Simulation summary

formula & space group & functional & calculated widest gap near the Fermi level [eV] & calculated gap between filled and empty levels [eV] \\
\hline
rhombohedral GaIn$_{2}$As$_{3}$ & R3, no. 146 & DFT-HSE06 & 0.490 & 0.490 \\